Computed values

formula, system, method, remark, Ru 3d5/2 core-level binding energy relative to E_F (calibrated against one experimental peak) [eV], XPS chemical shift of Ru 3d5/2 from the substrate component [eV], initial-state Ru 3d5/2 chemical shift referenced to the substrate signal [eV], final-state contribution to the Ru 3d5/2 core-level shift relative to the substrate peak [eV]
Ru(0001) surface with a monolayer of hydrogen adsorbed at fcc hollow sites, "surface Ru atom (bonded to 2 H and 9 Ru; level with the adsorbate-free surface's top heavy atom; one of 3 alike) beside reacted ZrCp(NMe2)3 (turned into C11H24N3Zr (with H from the slab, with no bond to the surface)), adsorbate coverage of 0.99 per nm²", r²SCAN ΔSCF on r²SCAN+rVV10 geometries, "its lab check passed, but had no case like this; other products may be lower", 279.72, -0.28, -0.22, -0.06